Q: What does DFT (LDA) give for the (010) face of Mg₂Zn₃SSe₄ (space group Cm, monoclinic) (8.1 Å thick film) (remark: doubtful: it includes the strain energy of another functional's geometry)?
A: The surface energy σ is 0.5 J m-2.

Q: What does DFT-r2SCAN give for the (101̄0) face of AlTiSiN (space group P6₃mc, hexagonal) (12.3 Å thick film) (remark: doubtful: the cells may differ in a second way, such as a distortion that only some of them made, so their differences needn't come from the stated change)?
A: The surface energy σ is 1.2 J m-2.

Task: estimate the PET-OMat-S (machine-learned potential) result for the (110) face of K₃BiO₄ (space group P1̄, triclinic) (7.6 Å thick film).
Answer: surface energy σ 0.4 J m-2

Q: What does PET-OMat-S (machine-learned potential) give for the (001) face of Ba₃SiO (space group Pnma, orthorhombic) (3.7 Å thick film)?
A: The surface energy σ is 0.4 J m-2.

Q: What does DFT-r2SCAN give for the (001) face of RhGeTe (space group Pbca, orthorhombic) (11.5 Å thick film)?
A: The surface energy σ is 0.7 J m-2.

Task: estimate the DFT-r2SCAN result for the (010) face of BaVSn₂F₈ (space group P1̄, triclinic) (11.0 Å thick film).
Answer: surface energy σ 0.1 J m-2

Task: estimate the DFT-r2SCAN result for the (001) surface of ScFe4Si2 (space group P42/mnm) (9.3 Å film) (remark: doubtful: it includes the strain energy of another functional's geometry).
Answer: surface energy σ 2.1 J m-2

Q: What does SOGGA give for the (112̄0) face of CaNbB₄ (space group P6/mmm, hexagonal) (7.7 Å thick film) (remark: doubtful: it includes the strain energy of another functional's geometry)?
A: The surface energy σ is 2.9 J m-2.

Task: estimate the r2SCAN+rVV10 result for the (100) face of yttrium orthotantalate (YTaO₄) (space group Pmn2₁, orthorhombic) (8.9 Å thick film).
Answer: surface energy σ 1.4 J m-2

Task: estimate the PBEsol+D3 result for the (100) face of Ga₃NP₂ (space group I4̄m2, tetragonal) (3.6 Å thick film) (remark: doubtful: it includes the strain energy of another functional's geometry).
Answer: surface energy σ 0.9 J m-2

Task: estimate the MS0 result for the (100) face of Tl₃SeF (space group P2₁/m, monoclinic) (15.2 Å thick film) (remark: doubtful: it includes the strain energy of another functional's geometry).
Answer: surface energy σ 0.2 J m-2

Q: What does MACE-MPA-0 (machine-learned potential) give for the (100) face of BaAu (space group Pnma, orthorhombic) (12.4 Å thick film)?
A: The surface energy σ is 0.4 J m-2.

Task: estimate the DFT-PBEsol result for the (100) face of BaMnCoP₂ (space group I4̄m2, tetragonal) (7.6 Å thick film).
Answer: surface energy σ 1.5 J m-2

Q: What does r2SCAN-L give for the (100) surface of ScZr2In3 (space group Cmmm) (13.2 Å film) (remark: doubtful: it includes the strain energy of another functional's geometry)?
A: The surface energy σ is 1.1 J m-2.

Task: estimate the DFT-r2SCAN result for the (110) face of FeCo₂Al₃ (space group P4/mmm, tetragonal) (4.0 Å thick film) (remark: doubtful).
Answer: surface energy σ 2.0 J m-2

Q: What does DFT-PBEsol give for the (100) face of ordered Ga₀.₅Al₀.₅P (space group C2/m, monoclinic) (6.4 Å thick film)?
A: The surface energy σ is 0.8 J m-2.

Task: estimate the vdW-DF2 result for the (001) face of Pt₅PdCu₆ (space group P2/m, monoclinic) (6.5 Å thick film) (remark: doubtful: it includes the strain energy of another functional's geometry).
Answer: surface energy σ 0.8 J m-2

Task: estimate the MS-PBEl result for the (101̄0) face of Mg₂IrAl₃ (space group P6₃/mmc, hexagonal) (13.6 Å thick film) (remark: doubtful: it includes the strain energy of another functional's geometry).
Answer: surface energy σ 1.0 J m-2

Q: What does DFT-PBEsol give for the (010) face of Co₂Pt₄CuAl (space group Cm, monoclinic) (5.4 Å thick film)?
A: The surface energy σ is 2.1 J m-2.

Task: estimate the r2SCAN+SOC result for the (100) face of La₄Ag₃Sn (space group I4/mmm, tetragonal) (10.8 Å thick film) (remark: doubtful: it includes the strain energy of another functional's geometry).
Answer: surface energy σ 0.8 J m-2

Q: What does PET-MAD-S 1.6 (machine-learned potential) give for the (112̄0) face of Ta₄CN₃ (space group P6̄m2, hexagonal) (4.4 Å thick film)?
A: The surface energy σ is 3.5 J m-2.

Task: estimate the DFT-PBEsol result for the (101̄0) face of Sc₃PtGa₅ (space group P6̄2m, hexagonal) (5.7 Å thick film).
Answer: surface energy σ 1.7 J m-2

Q: What does N12 give for the (100) face of CuAl₁₁ (space group C2/m, monoclinic) (7.2 Å thick film) (remark: doubtful: it includes the strain energy of another functional's geometry)?
A: The surface energy σ is 1.0 J m-2.

Task: estimate the HSE12 result for the (110) face of Ti₂Fe (space group I4/mmm, tetragonal) (6.3 Å thick film) (remark: doubtful: it includes the strain energy of another functional's geometry).
Answer: surface energy σ 2.6 J m-2

Task: estimate the EAM (force field) result for the (110) surface of Ta2AuAl (space group P4mm) (8.0 Å film).
Answer: surface energy σ 1.3 J m-2

Q: What does vdW-DF-cx give for the (100) face of MoAl (space group P4/nmm, tetragonal) (4.8 Å thick film) (remark: doubtful: it includes the strain energy of another functional's geometry)?
A: The surface energy σ is 2.9 J m-2.

Task: estimate the DFT-PBEsol result for the (101) face of HfVAu₄ (space group P4/mmm, tetragonal) (9.6 Å thick film).
Answer: surface energy σ 1.9 J m-2

Q: What does vdW-DF-C09 give for the (101̄0) face of MnPdS₂ (space group R3̄m, rhombohedral) (3.6 Å thick film) (remark: doubtful: it includes the strain energy of another functional's geometry)?
A: The surface energy σ is 1.2 J m-2.

Q: What does MACE-MPA-0 (machine-learned potential) give for the (112̄0) face of NiCuAl₂ (space group R3m, rhombohedral) (6.8 Å thick film)?
A: The surface energy σ is 1.2 J m-2.

Q: What does DFT-PBEsol give for the (100) surface of Pt6Ni5Al (space group C2/m) (12.9 Å film)?
A: The surface energy σ is 1.9 J m-2.

Task: estimate the DFT-r2SCAN result for the (110) face of Pd₅Cu₄ (space group I4/mmm, tetragonal) (5.7 Å thick film).
Answer: surface energy σ 1.7 J m-2

Task: estimate the r2SCAN+rVV10 result for the (110) face of Co₈Si (space group I4/mmm, tetragonal) (20.8 Å thick film) (remark: doubtful: it includes the strain energy of another functional's geometry).
Answer: surface energy σ 2.8 J m-2